Computed values

According to DFT-r2SCAN, HfTi₄N₄(001) surface (I4/m) (4.2 Å film) has a work function of 2.67 eV.
At the DFT-r2SCAN level, FrPbSb(010) surface (C2/m) (9.2 Å film) shows a CBM depth below vacuum of 2.96 eV.